First-principles data

## face-centered cubic Al
revPBE results
density of states within about 0.2 eV of the Fermi energy: 0.385 states/eV per atom
⟨v$_{F}$⟩: 15.11 10⁵ m/s

## monoclinic HfMnPb$_{2}$Si$_{2}$ (C2/m), at the lattice parameters of NbMnPb$_{2}$Si$_{2}$
PBE results
density of states within about 0.2 eV of the Fermi energy: 0.593 states/eV per atom
near-E$_{F}$ spin polarization: -30.77 %
highest spin moment of any atom: 3.566 μ_B

## orthorhombic Hf$_{2}$TiNbN$_{4}$ (Cmmm), -0.5% isotropic strain within the (001) plane
LDA results
density of states within about 0.2 eV of the Fermi energy: 0.401 states/eV per atom

## monoclinic Li$_{4}$AgAlSn$_{2}$ (C2/m)
LDA results
density of states within about 0.2 eV of the Fermi energy: 0.252 states/eV per atom

## orthorhombic WTiSi$_{2}$ (Pmm2), -1% isotropic strain within the (001) plane
PBE results
density of states within about 0.2 eV of the Fermi energy: 0.417 states/eV per atom
⟨v$_{F}$⟩: 5.733 10⁵ m/s

## tetragonal FeCo$_{2}$Ni (P4/mmm), +1% strain applied along the [100] axis
PBE results
density of states within about 0.2 eV of the Fermi energy: 0.928 states/eV per atom
near-E$_{F}$ spin polarization: -48.37 %
highest spin moment of any atom: 2.521 μ_B

## orthorhombic Hg$_{3}$SnSe$_{2}$Te$_{2}$ (Pmmm)
r2SCAN results
density of states within about 0.2 eV of the Fermi energy: 0.270 states/eV per atom

## cubic La$_{3}$MnBr$_{3}$ (Pm-3m)
PBE results
remark: not the ground state
density of states within about 0.2 eV of the Fermi energy: 1.044 states/eV per atom
near-E$_{F}$ spin polarization: -1.18 %
highest spin moment of any atom: 2.687 μ_B

## orthorhombic BiSbS$_{3}$ (Immm)
TPSS results
density of states within about 0.2 eV of the Fermi energy: 0.237 states/eV per atom

## orthorhombic CuAsF$_{4}$ (Cmmm), 12 GPa
RPBE results
density of states within about 0.2 eV of the Fermi energy: 0.595 states/eV per atom
highest spin moment of any atom: 0.001 μ_B

## tetragonal TaWCo$_{6}$ (P4/mmm)
r2SCAN results
density of states within about 0.2 eV of the Fermi energy: 0.795 states/eV per atom

## HfTi3N4 (C2/m)
PBE results
density of states within about 0.2 eV of the Fermi energy: 0.421 states/eV per atom